At the r2SCAN level, a Ga atom (bonded to 4 O; 2.72 Å from the defect) at an O vacancy (charge +2; the missing O was bonded to 1 In and 2 Zn; nearest metals Zn at 2.0 Å, In at 2.2 Å, Zn at 2.4 Å, Ga at 2.7 Å and Ga at 2.7 Å) in amorphous InGaZnO₄ (remark: not checked against measurements; a learned potential made the glass; without the cell's charged background, about 0.2 eV higher per unit of positive charge; with the core hole its sign may differ) shows a Ga 1s BE shift (initial state only) vs. mean Ga BE of the defect-free film of -0.15 eV and an initial-state contribution to the Ga 1s binding energy shift, referenced to the same atom with no defect present of -0.16 eV.
At the r2SCAN level, a Ga atom (with a share of the trapped electrons; neighbours O at 1.90, 1.93 and 2.04 Å; nearest metal Ga at 2.51 Å; 2.11 Å from the defect) at an O vacancy holding one H (charge -1; as H on metal; the missing O was bonded to 3 Ga; nearest metals Ga at 1.6 Å, Ga at 2.1 Å, Ga at 2.2 Å, Zn at 3.2 Å and Ga at 3.6 Å) in amorphous Ga-Zn oxide (Ga:Zn = 5:1) (remark: not checked against measurements; a learned potential made the glass; metals trap two of the electrons; without the cell's charged background, about 0.2 eV higher per unit of positive charge; with the core hole its sign may differ) shows a Ga 1s BE shift (initial state only) vs. mean Ga BE of the defect-free film of 0.24 eV and an initial-state contribution to the Ga 1s binding energy shift, referenced to the same atom with no defect present of 0.20 eV.
According to r2SCAN, a Ga atom (bonded to 4 O; 3.59 Å from the defect) at an O vacancy with one H 2.9 Å away (charge -1; as H on metal; the missing O was bonded to 1 In and 2 Ga; the metals nearest to the vacant site are Ga at 1.4 Å, Ga at 1.6 Å, In at 2.2 Å, Ga at 2.8 Å and Ga at 3.5 Å) in amorphous oxide with a metal composition of In:Ga:Zn = 2:3:1 (remark: not checked against measurements; a learned potential made the glass; metals trap two of the electrons, and in HSE06 such forms are almost never as stable as charge +1; without the cell's charged background, about 0.2 eV higher per unit of positive charge; with the core hole its sign may differ) has a Ga 1s BE shift (initial state only) vs. mean Ga BE of the defect-free film of 0.04 eV and an initial-state contribution to the Ga 1s binding energy shift, referenced to the same atom with no defect present of 0.03 eV.
According to r2SCAN, a Ga atom (bonded to 4 O; 2.10 Å from the defect) at an O vacancy (charge +2; the missing O was bonded to 1 In, 2 Ga and 1 Zn; nearest metals Ga at 2.1 Å, Ga at 2.3 Å, In at 2.7 Å, Ga at 3.0 Å and Zn at 3.0 Å) in amorphous oxide with a metal composition of In:Ga:Zn = 2:1:1 (remark: not checked against measurements; a learned potential made the glass; includes a lasting rearrangement of the glass; without the cell's charged background, about 0.2 eV higher per unit of positive charge; with the core hole its sign may differ) has a Ga 1s BE shift (initial state only) vs. mean Ga BE of the defect-free film of 0.52 eV and an initial-state contribution to the Ga 1s binding energy shift, referenced to the same atom with no defect present of 0.10 eV.
According to r2SCAN, a Ga atom (bonded to 4 O; 2.58 Å from the defect) at interstitial H (charge +1; as a hydroxyl; nearest metals Zn at 2.5 Å, Ga at 2.5 Å, Ga at 2.5 Å, Ga at 2.6 Å and Zn at 2.8 Å) in amorphous Ga-Zn oxide (Ga:Zn = 1:1) (remark: not checked against measurements; a learned potential made the glass; includes a lasting rearrangement of the glass; without the cell's charged background, about 0.2 eV higher per unit of positive charge; with the core hole its sign may differ) has a Ga 1s BE shift (initial state only) vs. mean Ga BE of the defect-free film of 0.23 eV and an initial-state contribution to the Ga 1s binding energy shift, referenced to the same atom with no defect present of 0.03 eV.
At the r2SCAN level, a Ga atom (bonded to 5 O; 3.78 Å from the defect) at an O vacancy holding two H (charge 0; as two H on metals; the missing O was bonded to 3 Ga; nearest metals Ga at 1.8 Å, Ga at 1.9 Å, Ga at 2.0 Å, Ga at 2.8 Å and Ga at 3.2 Å) in amorphous Ga2O3 (remark: not checked against measurements; a learned potential made the glass; with the core hole its sign may differ) shows a Ga 1s BE shift (initial state only) vs. mean Ga BE of the defect-free film of -0.02 eV and an initial-state contribution to the Ga 1s binding energy shift, referenced to the same atom with no defect present of -0.04 eV.
At the r2SCAN level, a Ga atom (bonded to 5 O; 3.46 Å from the defect) at interstitial H (charge -1; as H on metal; nearest metals In at 1.8 Å, In at 2.0 Å, Ga at 3.2 Å, Zn at 3.3 Å and Ga at 3.5 Å) in amorphous oxide with a metal composition of In:Ga:Zn = 3:1:1 (remark: not checked against measurements; a learned potential made the glass; usually not the lowest form at this charge; without the cell's charged background, about 0.2 eV higher per unit of positive charge; with the core hole its sign may differ) shows a Ga 1s BE shift (initial state only) vs. mean Ga BE of the defect-free film of 0.08 eV and an initial-state contribution to the Ga 1s binding energy shift, referenced to the same atom with no defect present of -0.07 eV.
According to r2SCAN, a Ga atom (bonded to 4 O and 1 H; to 4 O without the defect; 1.78 Å from the defect) at interstitial H (charge -1; as H on metal; nearest metals Zn at 1.7 Å, Ga at 1.8 Å, Zn at 2.2 Å, Zn at 3.0 Å and Zn at 3.1 Å) in amorphous GaZnO_x (Ga/Zn = 1/5) (remark: not checked against measurements; a learned potential made the glass; usually not the lowest form at this charge; without the cell's charged background, about 0.2 eV higher per unit of positive charge; with the core hole its sign may differ) has a Ga 1s BE shift (initial state only) vs. mean Ga BE of the defect-free film of -0.06 eV and an initial-state contribution to the Ga 1s binding energy shift, referenced to the same atom with no defect present of -0.09 eV.
At the r2SCAN level, a Ga atom (bonded to 5 O; 3.61 Å from the defect) at an O vacancy (charge 0; the missing O was bonded to 3 Ga; nearest metals Ga at 1.5 Å, Ga at 1.6 Å, Ga at 2.6 Å, In at 3.1 Å and Ga at 3.4 Å) in amorphous In-Ga oxide (In:Ga = 1:2) (remark: not checked against measurements; a learned potential made the glass; with the core hole its sign may differ) shows a Ga 1s BE shift (initial state only) vs. mean Ga BE of the defect-free film of 0.13 eV and an initial-state contribution to the Ga 1s binding energy shift, referenced to the same atom with no defect present of -0.13 eV.
According to r2SCAN, a Ga atom (bonded to 4 O; 2.58 Å from the defect) at interstitial H (charge +1; as a hydroxyl; nearest metals Zn at 2.4 Å, Ga at 2.6 Å, Zn at 2.6 Å, Zn at 2.7 Å and In at 2.8 Å) in amorphous oxide with a metal composition of In:Ga:Zn = 5:1:6 (remark: not checked against measurements; a learned potential made the glass; without the cell's charged background, about 0.2 eV higher per unit of positive charge; with the core hole its sign may differ) has a Ga 1s BE shift (initial state only) vs. mean Ga BE of the defect-free film of -0.09 eV and an initial-state contribution to the Ga 1s binding energy shift, referenced to the same atom with no defect present of 0.09 eV.
According to r2SCAN, a Ga atom (bonded to 5 O; 3.99 Å from the defect) at an O vacancy holding one H (charge +1; as H on metal; the missing O was bonded to 3 In; nearest metals In at 2.1 Å, In at 2.2 Å, In at 2.9 Å, In at 3.7 Å and In at 3.7 Å) in amorphous oxide with a metal composition of In:Ga:Zn = 4:1:1 (remark: not checked against measurements; a learned potential made the glass; without the cell's charged background, about 0.2 eV higher per unit of positive charge; with the core hole its sign may differ) has a Ga 1s BE shift (initial state only) vs. mean Ga BE of the defect-free film of 0.01 eV and an initial-state contribution to the Ga 1s binding energy shift, referenced to the same atom with no defect present of 0.02 eV.
At the r2SCAN level, a Ga atom (bonded to 6 O; 2.79 Å from the defect) at interstitial H (charge +1; as a hydroxyl; nearest metals Ga at 2.5 Å, Zn at 2.6 Å, Zn at 2.7 Å, Ga at 2.8 Å and Zn at 3.0 Å) in amorphous Ga-Zn oxide (Ga:Zn = 1:2) (remark: not checked against measurements; a learned potential made the glass; includes a lasting rearrangement of the glass; without the cell's charged background, about 0.2 eV higher per unit of positive charge; with the core hole its sign may differ) shows a Ga 1s BE shift (initial state only) vs. mean Ga BE of the defect-free film of 0.14 eV and an initial-state contribution to the Ga 1s binding energy shift, referenced to the same atom with no defect present of 0.19 eV.